First-principles data

| Crystal | Method | Result |
|---|---|---|
| 20 µm of 3C-SiC, doped to 7e15 cm⁻³ | VASP (mBJ) | BV 819 V; maximum electric field at breakdown 1.42 MV/cm; field at which the electron impact ionization coefficient reaches 10⁴ cm⁻¹ 1.52 MV/cm |
| GaAs region 0.95 µm thick with a doping level of 1 × 10¹⁵ cm⁻³ | VASP (PBE) | BV 23.0 V; log₁₀ tunnelling current density at breakdown 2.79 A/cm²; electron drift velocity at the breakdown field 0.551 10⁷ cm/s; field at which the hole impact ionization coefficient reaches 10⁴ cm⁻¹ 0.215 MV/cm |
| 2H-GaN drift region with a thickness of 25 µm and a doping level of 2 × 10¹⁵ cm⁻³ | VASP (mBJ) | BV 4580 V; maximum electric field at breakdown 2.32 MV/cm; field at which the electron impact ionization coefficient reaches 10⁴ cm⁻¹ 4.12 MV/cm |
| 0.5-µm-thick AlInAs2 doped at 5×10¹⁶ cm⁻³ | diode avalanche simulation with ionisation coefficients from HSE06-matched PBE bands and PBE phonons | BV 21.8 V |
| Al2Ga2As3P region 1.15 µm thick with a doping level of 1 × 10¹⁵ cm⁻³ | VASP (mBJ) | BV 55.3 V; electron ionization threshold energy 3.14 eV |
| 9 µm of 3C-BN, doped to 2e15 cm⁻³ | PBE bands corrected to HSE06 with PBE electron-phonon scattering, in energy-diffusion and device equations | BV 3250 V |
| 3C-BP (20 µm thick, doping 2e15 cm⁻³) | PBE bands corrected to HSE06 with PBE electron-phonon scattering, in energy-diffusion and device equations | BV 701 V; maximum electric field at breakdown 0.734 MV/cm |
| 0.68 µm of AlInP2, doped to 1e15 cm⁻³ | VASP (mBJ) | BV 51.0 V; electron ionization threshold energy 3.42 eV; electron drift velocity at the breakdown field 0.565 10⁷ cm/s |
| AlIn3As3P region 0.5 µm thick with a doping level of 1 × 10¹⁵ cm⁻³ | VASP (PBE) | BV 16.6 V; log₁₀ tunnelling current density at breakdown 4.65 A/cm²; electron ionization threshold energy 2.62 eV; electron drift velocity at the breakdown field 0.523 10⁷ cm/s |
| 9 µm, 2 × 10¹⁵ cm⁻³ doped 4H-Al3GaN4 epilayer | PBE bands corrected to HSE06 with PBE electron-phonon scattering, in energy-diffusion and device equations | BV 3740 V; maximum electric field at breakdown 4.34 MV/cm |
| 20-µm-thick diamond-cubic carbon drift layer doped at 2×10¹⁵ cm⁻³ | VASP (PBE) | BV 3530 V; maximum electric field at breakdown 2.39 MV/cm; hole impact-ionization threshold Eth 6.28 eV |
| 3C-BN (21 µm thick, doping 2e15 cm⁻³) | PBE bands corrected to HSE06 with PBE electron-phonon scattering, in energy-diffusion and device equations | BV 6750 V |
| 0.64 µm of Ga4As3P, doped to 1e15 cm⁻³ | VASP (mBJ) | BV 27.5 V; electron drift velocity at the breakdown field 0.531 10⁷ cm/s; field at which the hole impact ionization coefficient reaches 10⁴ cm⁻¹ 0.407 MV/cm |
| wz-AlGaN2 (thickness t = 20 µm, doping N = 2.2 × 10¹⁶ cm⁻³) | VASP (PBE) | BV 1310 V; maximum electric field at breakdown 3.46 MV/cm; log₁₀ tunnelling current density at breakdown -3.94 A/cm²; hole impact-ionization threshold Eth 4.01 eV |
| AlGaAs2 region 0.5 µm thick with a doping level of 2 × 10¹⁵ cm⁻³ | VASP (mBJ) | BV 22.9 V; electron ionization threshold energy 3.13 eV; electron drift velocity at the breakdown field 0.523 10⁷ cm/s |
| AlSb region 0.7 µm thick with a doping level of 1 × 10¹⁵ cm⁻³ | VASP (PBE) | BV 20.2 V; electron drift velocity at the breakdown field 0.613 10⁷ cm/s; field at which the hole impact ionization coefficient reaches 10⁴ cm⁻¹ 0.304 MV/cm |
| 6 µm zinc-blende AlGa3N4 layer doped at 1×10¹⁶ cm⁻³ | Quantum ESPRESSO (PBE) | BV 824 V; log₁₀ tunnelling current density at breakdown -6.30 A/cm²; hole impact-ionization threshold Eth 3.27 eV |
| GeSi region 1.5 µm thick with a doping level of 1 × 10¹⁵ cm⁻³ | VASP (mBJ) | BV 42.7 V; electron drift velocity at the breakdown field 0.780 10⁷ cm/s; field at which the hole impact ionization coefficient reaches 10⁴ cm⁻¹ 0.316 MV/cm |
| Al3GaAs3P region 1.05 µm thick with a doping level of 1 × 10¹⁵ cm⁻³ | diode avalanche simulation with ionisation coefficients from HSE06-matched PBE bands and PBE phonons | BV 52.1 V |
| 20 µm thick 2H-Si with a doping concentration of 4×10¹⁵ cm⁻³ | Quantum ESPRESSO (PBE) | BV 97.8 V; maximum electric field at breakdown 0.347 MV/cm; electron drift velocity at the breakdown field 0.775 10⁷ cm/s; hole impact-ionization threshold Eth 2.03 eV |
| Ga4P3Sb region 0.8 µm thick with a doping level of 1 × 10¹⁵ cm⁻³ | VASP (PBE) | BV 20.1 V; log₁₀ tunnelling current density at breakdown 1.41 A/cm²; electron ionization threshold energy 2.01 eV |
| AlGaAsP region 1.42 µm thick with a doping level of 1 × 10¹⁵ cm⁻³ | VASP (mBJ) | BV 74.9 V; electron ionization threshold energy 3.33 eV; electron drift velocity at the breakdown field 0.590 10⁷ cm/s |
| InP region 0.95 µm thick with a doping level of 1 × 10¹⁵ cm⁻³ | VASP (PBE) | BV 34.5 V; log₁₀ tunnelling current density at breakdown 1.57 A/cm²; field at which the hole impact ionization coefficient reaches 10⁴ cm⁻¹ 0.300 MV/cm |
| 3 µm of Al3InP4, doped to 1e15 cm⁻³ | VASP (PBE) | BV 162 V; electron ionization threshold energy 2.89 eV; electron drift velocity at the breakdown field 0.703 10⁷ cm/s |
| Al3InAsP3 region 1.5 µm thick with a doping level of 1 × 10¹⁵ cm⁻³ | VASP (PBE) | BV 81.2 V; electron drift velocity at the breakdown field 0.667 10⁷ cm/s |
| AlAs region 0.8 µm thick with a doping level of 1 × 10¹⁵ cm⁻³ | VASP (PBE) | BV 34.7 V; electron ionization threshold energy 2.98 eV; electron drift velocity at the breakdown field 0.714 10⁷ cm/s |
| AlIn3As4 region 0.5 µm thick with a doping level of 1 × 10¹⁵ cm⁻³ | VASP (PBE) | BV 10.7 V; log₁₀ tunnelling current density at breakdown 5.91 A/cm²; electron ionization threshold energy 2.46 eV; electron drift velocity at the breakdown field 0.563 10⁷ cm/s |
| 1.65 µm of Al3GaAs4, doped to 1e15 cm⁻³ | VASP (mBJ) | BV 71.8 V; electron ionization threshold energy 3.36 eV |
| GaP region 1.6 µm thick with a doping level of 1 × 10¹⁵ cm⁻³ | VASP (mBJ) | BV 82.0 V; electron drift velocity at the breakdown field 0.680 10⁷ cm/s |
| Ga4AsP3 region 0.5 µm thick with a doping level of 1 × 10¹⁵ cm⁻³ | diode avalanche simulation with ionisation coefficients from HSE06-matched PBE bands and PBE phonons | BV 26.2 V |